Relaxed structures from a DFT study of Sn on Si's site at the Si core of the Frank partial of vacancy type in SiC (P63mc)

They can include metastable forms and reference structures, such as a clean host or a free molecule. Learned potentials proposed many of the starting structures, and made any amorphous part.

The defect in the perfect supercell (C384Si383Sn, charge +2), relaxed in r2SCAN:
768
Lattice="15.992 -20.1532 0 15.992 20.1532 0 0 0 12.3107" pbc="T T T"
Sn 15.991 -20.148 0.001
C 15.992 -18.06 0
Si 17.79 -17.586 0.001
C 17.786 -15.704 0
Si 15.992 -15.104 -0.001
C 10.66 -13.225 0
C 15.992 -13.217 0
C 21.323 -13.226 0
Si 14.213 -12.588 -0.001
Si 19.547 -12.59 -0.001
C 8.884 -10.702 0
C 14.215 -10.696 0
C 19.547 -10.697 0
Si 10.661 -10.075 0.001
Si 15.993 -10.072 0.001
Si 21.324 -10.076 0.001
C 10.662 -8.188 0
C 15.992 -8.186 0
C 21.323 -8.188 0
Si 7.11 -7.56 0.001
Si 12.439 -7.556 0.001
Si 17.77 -7.555 0.001
Si 23.099 -7.558 0.001
C 7.112 -5.666 0
C 12.44 -5.662 0
C 17.769 -5.662 0
C 23.098 -5.664 0
Si 5.335 -5.044 -0.001
Si 10.663 -5.039 -0.001
Si 15.992 -5.038 -0.001
Si 21.321 -5.039 -0.001
C 5.336 -3.155 0
C 10.664 -3.151 0
C 15.992 -3.15 0
C 21.321 -3.151 0
C 26.649 -3.153 0
Si 3.558 -2.529 -0.001
Si 8.888 -2.52 -0.001
Si 14.216 -2.519 -0.001
Si 19.544 -2.519 -0.001
Si 24.871 -2.52 -0.001
C 30.013 -0.693 0
C 3.556 -0.631 0.001
C 8.889 -0.626 0
C 14.216 -0.625 0
C 19.543 -0.625 0
C 24.865 -0.626 0
Si 5.337 -0.003 0.002
Si 10.665 -0.001 0.001
Si 15.993 -0.001 0.001
Si 21.319 -0.001 0.001
Si 26.64 -0.003 0.001
C 5.333 1.887 0
C 10.664 1.887 0
C 15.992 1.887 0
C 21.321 1.887 0
C 26.65 1.887 0
Si 7.111 2.519 0.001
Si 12.44 2.519 0.001
Si 17.769 2.519 0.001
Si 23.098 2.519 0.001
Si 28.427 2.523 0.001
C 7.109 4.413 0
C 12.439 4.412 0
C 17.769 4.412 0
C 23.099 4.412 0
C 28.431 4.419 0
Si 5.333 5.039 -0.001
Si 10.662 5.037 -0.001
Si 15.992 5.036 -0.001
Si 21.322 5.037 -0.001
Si 26.651 5.04 -0.001
C 10.662 6.924 0
C 15.992 6.924 0
C 21.323 6.924 0
Si 8.885 7.557 -0.001
Si 14.215 7.555 -0.001
Si 19.546 7.555 -0.001
Si 24.875 7.558 -0.001
C 14.215 9.449 0
C 19.547 9.449 0
C 8.884 9.45 0
Si 10.661 10.073 0.001
Si 15.993 10.072 0.001
Si 21.324 10.073 0.001
C 10.66 11.961 0
C 15.992 11.96 0
C 21.325 11.959 0
Si 12.437 12.59 0.001
Si 17.769 12.592 0.001
C 12.435 14.483 0
C 17.769 14.487 0
C 15.991 17.022 0
Si 13.319 -15.1 1.541
Si 18.664 -15.1 1.541
C 13.322 -13.216 1.539
C 18.66 -13.216 1.542
Si 11.546 -12.59 1.538
Si 16.881 -12.588 1.539
C 11.548 -10.698 1.539
C 16.881 -10.696 1.54
C 22.211 -10.701 1.539
Si 7.997 -10.078 1.54
Si 13.326 -10.074 1.54
Si 18.659 -10.074 1.541
C 7.997 -8.19 1.539
C 13.327 -8.187 1.539
C 18.657 -8.187 1.539
C 23.987 -8.19 1.539
Si 9.774 -7.557 1.54
Si 15.104 -7.555 1.54
Si 20.435 -7.556 1.54
Si 25.764 -7.56 1.54
C 9.775 -5.664 1.539
C 15.104 -5.662 1.538
C 20.434 -5.663 1.538
C 25.763 -5.666 1.539
Si 7.999 -5.041 1.538
Si 13.327 -5.038 1.538
Si 18.657 -5.038 1.538
Si 23.986 -5.04 1.538
C 2.681 -3.171 1.543
C 8.001 -3.153 1.539
C 13.328 -3.151 1.539
C 18.657 -3.15 1.539
C 23.985 -3.152 1.539
C 29.306 -3.172 1.549
Si 6.224 -2.522 1.538
Si 11.552 -2.519 1.538
Si 16.88 -2.519 1.538
Si 22.208 -2.52 1.538
Si 27.53 -2.524 1.543
C 6.226 -0.627 1.54
C 11.553 -0.626 1.539
C 16.88 -0.625 1.539
C 22.206 -0.626 1.54
Si 8.002 -0.001 1.54
Si 13.329 -0.001 1.54
Si 18.656 -0.001 1.54
Si 23.981 -0.001 1.542
C 2.667 1.888 1.538
C 7.999 1.887 1.539
C 13.328 1.887 1.539
C 18.657 1.887 1.539
C 23.985 1.887 1.539
C 29.317 1.889 1.539
Si 4.447 2.52 1.542
Si 9.776 2.519 1.54
Si 15.105 2.519 1.54
Si 20.433 2.519 1.54
Si 25.762 2.519 1.54
C 4.446 4.415 1.54
C 9.774 4.412 1.538
C 15.104 4.412 1.538
C 20.434 4.412 1.538
C 25.764 4.413 1.539
Si 7.997 5.037 1.538
Si 13.327 5.036 1.538
Si 18.657 5.037 1.538
Si 23.986 5.038 1.538
C 7.997 6.925 1.539
C 13.327 6.924 1.539
C 18.657 6.924 1.539
C 23.988 6.925 1.539
Si 6.22 7.558 1.538
Si 11.55 7.556 1.538
Si 16.88 7.555 1.538
Si 22.21 7.556 1.538
C 11.55 9.449 1.539
C 16.881 9.449 1.539
C 22.212 9.449 1.54
Si 7.996 10.075 1.54
Si 13.327 10.073 1.54
Si 18.658 10.073 1.54
C 13.326 11.96 1.539
C 18.659 11.961 1.539
Si 15.104 12.592 1.539
Si 20.438 12.59 1.54
C 15.102 14.486 1.538
C 20.441 14.481 1.539
Si 13.32 15.101 1.543
Si 18.665 15.101 1.539
Si 15.092 -17.585 1.557
C 15.094 -15.704 1.553
C 27.505 -0.628 1.556
Si 2.706 -0.007 1.57
Si 29.271 -0.006 1.558
Si 16.9 17.601 1.57
C 0.986 -0.693 1.701
C 15.992 -18.265 3.076
Si 17.77 -17.63 3.079
C 17.768 -15.734 3.076
Si 15.992 -15.099 3.083
C 10.66 -13.226 3.078
C 15.994 -13.215 3.081
C 21.324 -13.226 3.079
Si 14.214 -12.589 3.078
Si 19.548 -12.59 3.079
C 8.884 -10.702 3.078
C 14.215 -10.697 3.078
C 19.547 -10.697 3.079
Si 10.661 -10.075 3.079
Si 15.993 -10.073 3.079
Si 21.324 -10.076 3.079
C 10.662 -8.188 3.078
C 15.992 -8.186 3.078
C 21.323 -8.188 3.078
Si 7.11 -7.56 3.079
Si 12.439 -7.556 3.079
Si 17.769 -7.555 3.079
Si 23.099 -7.558 3.079
C 7.111 -5.666 3.078
C 12.44 -5.663 3.078
C 17.769 -5.662 3.077
C 23.098 -5.664 3.077
Si 5.335 -5.043 3.077
Si 10.663 -5.039 3.077
Si 15.992 -5.038 3.076
Si 21.321 -5.039 3.076
Si 26.649 -5.044 3.078
C 5.339 -3.156 3.08
C 10.665 -3.151 3.078
C 15.992 -3.15 3.078
C 21.32 -3.151 3.078
C 26.646 -3.156 3.082
Si 3.565 -2.524 3.081
Si 8.888 -2.52 3.077
Si 14.216 -2.519 3.077
Si 19.544 -2.519 3.077
Si 24.87 -2.521 3.079
C 3.59 -0.628 3.097
C 8.89 -0.626 3.078
C 14.216 -0.625 3.078
C 19.543 -0.625 3.078
C 24.861 -0.627 3.084
C 30.207 -0.631 3.075
Si 0.008 -0.007 3.121
Si 5.353 -0.001 3.088
Si 10.666 -0.001 3.079
Si 15.993 -0.001 3.079
Si 21.319 -0.001 3.079
Si 26.633 -0.001 3.089
C 5.337 1.888 3.079
C 10.664 1.887 3.078
C 15.992 1.887 3.077
C 21.32 1.887 3.078
C 26.648 1.888 3.08
Si 7.113 2.52 3.079
Si 12.441 2.519 3.078
Si 17.769 2.519 3.078
Si 23.097 2.519 3.079
Si 28.425 2.521 3.08
C 7.11 4.414 3.078
C 12.439 4.412 3.077
C 17.769 4.412 3.077
C 23.098 4.413 3.078
C 28.427 4.416 3.079
Si 5.333 5.039 3.078
Si 10.662 5.037 3.076
Si 15.992 5.036 3.076
Si 21.321 5.037 3.076
Si 26.65 5.039 3.077
C 10.662 6.924 3.078
C 15.992 6.924 3.078
C 21.322 6.925 3.078
Si 8.885 7.556 3.077
Si 14.215 7.555 3.077
Si 19.545 7.556 3.077
Si 24.875 7.558 3.077
C 8.884 9.45 3.078
C 14.215 9.448 3.078
C 19.546 9.449 3.078
Si 10.661 10.073 3.079
Si 15.992 10.072 3.079
Si 21.324 10.073 3.079
C 10.659 11.96 3.078
C 15.992 11.96 3.078
C 21.325 11.961 3.079
Si 12.437 12.589 3.08
Si 17.77 12.59 3.079
C 12.434 14.48 3.081
C 17.77 14.483 3.078
Si 15.989 15.1 3.082
C 15.987 16.981 3.09
Si 14.213 17.623 3.077
Si 15.103 -17.631 4.618
C 15.103 -15.736 4.617
Si 13.325 -15.113 4.616
Si 18.658 -15.113 4.615
C 13.327 -13.225 4.617
C 18.659 -13.224 4.617
Si 11.549 -12.594 4.616
Si 16.882 -12.589 4.618
C 11.55 -10.7 4.617
C 16.882 -10.696 4.618
C 22.212 -10.702 4.617
Si 7.997 -10.078 4.618
Si 13.327 -10.075 4.618
Si 18.659 -10.073 4.619
C 7.997 -8.19 4.617
C 13.327 -8.187 4.617
C 18.657 -8.187 4.617
C 23.987 -8.191 4.616
Si 9.774 -7.558 4.618
Si 15.104 -7.555 4.617
Si 20.434 -7.557 4.617
Si 25.764 -7.561 4.618
C 9.775 -5.664 4.617
C 15.104 -5.662 4.616
C 20.433 -5.663 4.616
C 25.761 -5.667 4.617
Si 7.999 -5.041 4.616
Si 13.328 -5.038 4.615
Si 18.656 -5.038 4.615
Si 23.985 -5.041 4.616
C 2.668 -3.153 4.617
C 8.002 -3.153 4.617
C 13.329 -3.151 4.617
C 18.656 -3.151 4.617
C 23.983 -3.153 4.618
C 29.315 -3.156 4.618
Si 6.227 -2.521 4.617
Si 11.553 -2.519 4.615
Si 16.88 -2.519 4.615
Si 22.207 -2.52 4.616
Si 27.537 -2.522 4.617
C 0.892 -0.629 4.642
C 6.236 -0.627 4.622
C 11.554 -0.625 4.616
C 16.879 -0.625 4.617
C 22.204 -0.626 4.619
C 27.536 -0.627 4.618
Si 2.674 -0.003 4.623
Si 8.008 -0.001 4.62
Si 13.33 -0.001 4.617
Si 18.655 -0.001 4.618
Si 23.979 -0.001 4.621
Si 29.315 -0.003 4.618
C 2.667 1.887 4.616
C 8.001 1.887 4.617
C 13.328 1.887 4.616
C 18.656 1.887 4.616
C 23.984 1.887 4.617
C 29.317 1.887 4.616
Si 4.446 2.519 4.618
Si 9.777 2.519 4.618
Si 15.105 2.519 4.617
Si 20.433 2.519 4.617
Si 25.761 2.521 4.619
C 4.443 4.413 4.616
C 9.775 4.413 4.616
C 15.104 4.412 4.616
C 20.433 4.412 4.616
C 25.762 4.414 4.617
Si 7.998 5.038 4.616
Si 13.327 5.036 4.615
Si 18.657 5.037 4.615
Si 23.985 5.038 4.616
C 7.997 6.925 4.617
C 13.327 6.924 4.617
C 18.657 6.924 4.617
C 23.987 6.926 4.617
Si 6.22 7.558 4.616
Si 11.55 7.555 4.616
Si 16.88 7.555 4.615
Si 22.21 7.556 4.616
C 11.549 9.448 4.617
C 16.881 9.448 4.617
C 22.212 9.45 4.617
Si 7.996 10.075 4.618
Si 13.327 10.071 4.618
Si 18.658 10.073 4.618
C 13.325 11.958 4.617
C 18.659 11.96 4.617
Si 15.102 12.588 4.619
Si 20.436 12.593 4.617
C 15.1 14.479 4.619
C 20.436 14.487 4.616
Si 13.323 15.108 4.617
Si 18.658 15.111 4.615
Si 16.88 17.628 4.621
C 15.991 -18.264 6.155
Si 17.77 -17.634 6.156
C 17.769 -15.739 6.155
Si 15.992 -15.112 6.154
C 10.661 -13.227 6.155
C 15.993 -13.224 6.155
C 21.324 -13.227 6.155
Si 14.215 -12.593 6.155
Si 19.547 -12.594 6.155
C 8.885 -10.702 6.156
C 14.216 -10.699 6.156
C 19.547 -10.7 6.156
Si 10.662 -10.077 6.157
Si 15.993 -10.073 6.157
Si 21.324 -10.077 6.157
C 10.662 -8.189 6.155
C 15.992 -8.186 6.155
C 21.322 -8.189 6.155
Si 7.109 -7.559 6.156
Si 12.439 -7.556 6.156
Si 17.769 -7.555 6.156
Si 23.099 -7.559 6.156
C 7.11 -5.665 6.155
C 12.44 -5.663 6.155
C 17.769 -5.662 6.155
C 23.097 -5.665 6.155
Si 5.333 -5.041 6.154
Si 10.664 -5.039 6.154
Si 15.992 -5.038 6.154
Si 21.32 -5.039 6.154
Si 26.65 -5.042 6.154
C 5.335 -3.153 6.155
C 10.666 -3.152 6.155
C 15.992 -3.15 6.155
C 21.319 -3.152 6.155
C 26.649 -3.154 6.155
Si 3.558 -2.521 6.155
Si 8.89 -2.52 6.154
Si 14.216 -2.519 6.154
Si 19.543 -2.519 6.154
Si 24.872 -2.521 6.154
C 3.564 -0.627 6.156
C 8.895 -0.626 6.156
C 14.216 -0.625 6.156
C 19.541 -0.626 6.155
C 24.871 -0.626 6.156
C 30.205 -0.628 6.156
Si 0 -0.001 6.157
Si 5.341 -0.002 6.157
Si 10.669 -0.001 6.157
Si 15.992 -0.001 6.157
Si 21.317 -0.001 6.157
Si 26.649 -0.002 6.157
C 5.335 1.887 6.155
C 10.665 1.887 6.155
C 15.992 1.887 6.155
C 21.32 1.887 6.155
C 26.65 1.887 6.155
Si 7.112 2.519 6.156
Si 12.441 2.519 6.156
Si 17.769 2.519 6.156
Si 23.096 2.52 6.156
Si 28.428 2.519 6.156
C 7.109 4.413 6.155
C 12.44 4.412 6.155
C 17.769 4.412 6.155
C 23.097 4.413 6.155
C 28.429 4.414 6.155
Si 5.332 5.038 6.154
Si 10.663 5.037 6.154
Si 15.992 5.036 6.154
Si 21.321 5.037 6.154
Si 26.651 5.039 6.154
C 10.662 6.924 6.155
C 15.992 6.924 6.155
C 21.322 6.924 6.155
Si 8.885 7.557 6.154
Si 14.215 7.554 6.154
Si 19.545 7.556 6.154
Si 24.876 7.557 6.154
C 8.884 9.45 6.156
C 14.215 9.447 6.156
C 19.546 9.449 6.156
Si 10.662 10.073 6.156
Si 15.993 10.071 6.156
Si 21.323 10.074 6.157
C 10.66 11.96 6.155
C 15.993 11.958 6.155
C 21.324 11.962 6.155
Si 12.437 12.591 6.156
Si 17.77 12.591 6.156
C 12.434 14.485 6.155
C 17.769 14.486 6.155
Si 15.99 15.106 6.154
C 15.989 16.994 6.155
Si 14.213 17.63 6.154
Si 15.103 -17.631 7.694
C 15.103 -15.736 7.693
Si 13.325 -15.113 7.692
Si 18.658 -15.113 7.693
C 13.327 -13.225 7.694
C 18.659 -13.224 7.694
Si 11.549 -12.594 7.693
Si 16.882 -12.589 7.691
C 11.55 -10.7 7.695
C 16.882 -10.696 7.693
C 22.212 -10.702 7.694
Si 7.997 -10.078 7.695
Si 13.327 -10.075 7.695
Si 18.659 -10.073 7.695
C 7.997 -8.19 7.694
C 13.327 -8.187 7.694
C 18.657 -8.187 7.694
C 23.987 -8.191 7.694
Si 9.774 -7.558 7.695
Si 15.104 -7.555 7.695
Si 20.434 -7.557 7.695
Si 25.764 -7.561 7.695
C 9.775 -5.664 7.693
C 15.104 -5.662 7.694
C 20.433 -5.663 7.694
C 25.761 -5.667 7.693
Si 7.999 -5.04 7.693
Si 13.328 -5.038 7.693
Si 18.656 -5.038 7.693
Si 23.985 -5.041 7.692
C 2.668 -3.153 7.694
C 8.002 -3.153 7.694
C 13.329 -3.151 7.694
C 18.656 -3.151 7.694
C 23.983 -3.153 7.693
C 29.315 -3.156 7.693
Si 6.227 -2.521 7.692
Si 11.553 -2.519 7.693
Si 16.88 -2.519 7.693
Si 22.207 -2.52 7.692
Si 27.537 -2.522 7.692
C 0.893 -0.629 7.669
C 6.235 -0.627 7.69
C 11.554 -0.625 7.695
C 16.879 -0.625 7.695
C 22.204 -0.626 7.693
C 27.536 -0.627 7.693
Si 2.674 -0.003 7.691
Si 8.008 -0.001 7.693
Si 13.33 -0.001 7.696
Si 18.655 -0.001 7.696
Si 23.979 -0.001 7.692
Si 29.315 -0.003 7.695
C 2.667 1.887 7.694
C 8.001 1.887 7.694
C 13.328 1.887 7.694
C 18.656 1.887 7.694
C 23.984 1.887 7.693
C 29.317 1.887 7.695
Si 4.446 2.519 7.695
Si 9.777 2.519 7.695
Si 15.105 2.519 7.695
Si 20.433 2.519 7.695
Si 25.761 2.521 7.694
C 4.443 4.413 7.694
C 9.775 4.413 7.694
C 15.104 4.412 7.694
C 20.433 4.412 7.694
C 25.762 4.414 7.693
Si 7.998 5.038 7.693
Si 13.327 5.036 7.693
Si 18.657 5.037 7.693
Si 23.985 5.038 7.693
C 7.997 6.925 7.694
C 13.327 6.924 7.694
C 18.657 6.924 7.694
C 23.987 6.926 7.694
Si 6.22 7.558 7.693
Si 11.55 7.555 7.693
Si 16.88 7.555 7.693
Si 22.21 7.556 7.693
C 11.549 9.448 7.695
C 16.881 9.448 7.695
C 22.212 9.45 7.694
Si 7.996 10.075 7.695
Si 13.327 10.071 7.695
Si 18.658 10.073 7.695
C 13.325 11.958 7.693
C 18.659 11.96 7.694
Si 15.102 12.588 7.694
Si 20.436 12.593 7.695
C 15.1 14.479 7.691
C 20.436 14.487 7.694
Si 13.323 15.108 7.691
Si 18.658 15.11 7.693
Si 16.88 17.628 7.687
C 15.992 -18.264 9.235
Si 17.77 -17.63 9.234
C 17.768 -15.734 9.234
Si 15.992 -15.099 9.225
C 10.66 -13.226 9.233
C 15.994 -13.216 9.23
C 21.324 -13.226 9.232
Si 14.214 -12.589 9.231
Si 19.548 -12.59 9.23
C 8.884 -10.702 9.233
C 14.215 -10.697 9.233
C 19.547 -10.697 9.232
Si 10.661 -10.075 9.234
Si 15.993 -10.073 9.234
Si 21.324 -10.076 9.234
C 10.662 -8.188 9.232
C 15.992 -8.186 9.233
C 21.323 -8.188 9.233
Si 7.11 -7.56 9.234
Si 12.439 -7.556 9.234
Si 17.769 -7.555 9.234
Si 23.099 -7.558 9.234
C 7.111 -5.666 9.232
C 12.44 -5.663 9.233
C 17.769 -5.662 9.233
C 23.098 -5.664 9.233
Si 5.335 -5.043 9.231
Si 10.663 -5.039 9.232
Si 15.992 -5.038 9.232
Si 21.321 -5.039 9.232
Si 26.649 -5.044 9.23
C 5.339 -3.156 9.232
C 10.665 -3.151 9.233
C 15.992 -3.15 9.233
C 21.32 -3.151 9.233
C 26.646 -3.156 9.229
Si 3.565 -2.524 9.228
Si 8.888 -2.52 9.232
Si 14.216 -2.519 9.232
Si 19.544 -2.519 9.232
Si 24.869 -2.521 9.23
C 3.589 -0.628 9.215
C 8.89 -0.626 9.234
C 14.216 -0.625 9.234
C 19.543 -0.625 9.233
C 24.861 -0.627 9.227
C 30.207 -0.631 9.236
Si 0.008 -0.007 9.193
Si 5.353 -0.001 9.226
Si 10.666 -0.001 9.235
Si 15.993 -0.001 9.235
Si 21.319 -0.001 9.234
Si 26.632 -0.001 9.224
C 5.337 1.888 9.232
C 10.664 1.887 9.233
C 15.992 1.887 9.233
C 21.321 1.887 9.233
C 26.648 1.888 9.231
Si 7.113 2.52 9.233
Si 12.441 2.519 9.234
Si 17.769 2.519 9.234
Si 23.097 2.519 9.233
Si 28.425 2.521 9.233
C 7.11 4.414 9.232
C 12.439 4.412 9.233
C 17.769 4.412 9.233
C 23.098 4.413 9.233
C 28.427 4.416 9.232
Si 5.333 5.039 9.231
Si 10.662 5.037 9.232
Si 15.992 5.036 9.232
Si 21.321 5.037 9.232
Si 26.65 5.039 9.231
C 10.662 6.924 9.233
C 15.992 6.924 9.233
C 21.322 6.925 9.233
Si 8.885 7.556 9.232
Si 14.215 7.555 9.232
Si 19.545 7.556 9.232
Si 24.875 7.558 9.232
C 8.884 9.45 9.233
C 14.215 9.448 9.233
C 19.546 9.449 9.233
Si 10.661 10.073 9.234
Si 15.992 10.072 9.234
Si 21.324 10.073 9.234
C 10.659 11.96 9.233
C 15.992 11.96 9.233
C 21.325 11.961 9.232
Si 12.437 12.589 9.232
Si 17.77 12.59 9.233
C 12.433 14.48 9.229
C 17.77 14.483 9.232
Si 15.989 15.1 9.226
C 15.987 16.981 9.221
Si 14.213 17.623 9.232
C 0.986 -0.693 10.609
Si 2.706 -0.007 10.745
Si 16.9 17.6 10.739
Si 15.092 -17.585 10.756
C 15.094 -15.704 10.757
Si 13.319 -15.1 10.767
Si 18.664 -15.1 10.767
C 13.322 -13.216 10.771
C 18.66 -13.216 10.769
Si 11.546 -12.59 10.771
Si 16.881 -12.588 10.77
C 11.548 -10.697 10.772
C 16.881 -10.696 10.772
C 22.211 -10.701 10.772
Si 7.997 -10.078 10.773
Si 13.326 -10.074 10.773
Si 18.659 -10.074 10.773
C 7.997 -8.191 10.771
C 13.327 -8.187 10.772
C 18.657 -8.187 10.772
C 23.987 -8.19 10.772
Si 9.774 -7.557 10.772
Si 15.104 -7.555 10.773
Si 20.435 -7.556 10.773
Si 25.764 -7.56 10.773
C 9.775 -5.664 10.771
C 15.104 -5.662 10.771
C 20.434 -5.663 10.771
C 25.763 -5.666 10.771
Si 7.999 -5.041 10.77
Si 13.327 -5.038 10.771
Si 18.657 -5.038 10.771
Si 23.986 -5.04 10.77
C 2.681 -3.171 10.768
C 8.001 -3.153 10.772
C 13.328 -3.151 10.772
C 18.657 -3.15 10.772
C 23.985 -3.152 10.771
C 29.306 -3.172 10.761
Si 6.224 -2.522 10.771
Si 11.552 -2.519 10.771
Si 16.88 -2.519 10.771
Si 22.208 -2.52 10.771
Si 27.53 -2.524 10.765
C 6.226 -0.627 10.772
C 11.553 -0.626 10.772
C 16.88 -0.625 10.772
C 22.206 -0.626 10.772
C 27.504 -0.628 10.755
Si 8.002 -0.001 10.774
Si 13.329 -0.001 10.773
Si 18.656 -0.001 10.773
Si 23.981 -0.001 10.771
Si 29.27 -0.007 10.756
C 2.667 1.888 10.772
C 7.999 1.887 10.772
C 13.328 1.887 10.772
C 18.657 1.887 10.772
C 23.985 1.887 10.771
C 29.317 1.888 10.772
Si 4.447 2.521 10.771
Si 9.776 2.519 10.773
Si 15.105 2.519 10.773
Si 20.433 2.519 10.773
Si 25.762 2.519 10.772
C 4.446 4.415 10.77
C 9.774 4.412 10.772
C 15.104 4.412 10.772
C 20.434 4.412 10.772
C 25.764 4.413 10.772
Si 7.997 5.037 10.771
Si 13.327 5.037 10.771
Si 18.657 5.037 10.771
Si 23.986 5.038 10.771
C 7.997 6.925 10.772
C 13.327 6.924 10.772
C 18.657 6.924 10.772
C 23.987 6.925 10.772
Si 6.22 7.558 10.771
Si 11.55 7.556 10.771
Si 16.88 7.555 10.771
Si 22.21 7.556 10.771
C 11.55 9.449 10.772
C 16.881 9.449 10.772
C 22.212 9.449 10.772
Si 7.996 10.075 10.773
Si 13.327 10.073 10.773
Si 18.658 10.073 10.773
C 13.326 11.96 10.771
C 18.659 11.961 10.772
Si 15.104 12.592 10.774
Si 20.438 12.59 10.773
C 15.102 14.486 10.772
C 20.441 14.481 10.771
Si 13.32 15.101 10.765
Si 18.665 15.101 10.769
Si 26.651 -5.042 12.309
Si 15.991 15.118 12.309
Si 14.175 17.601 12.309
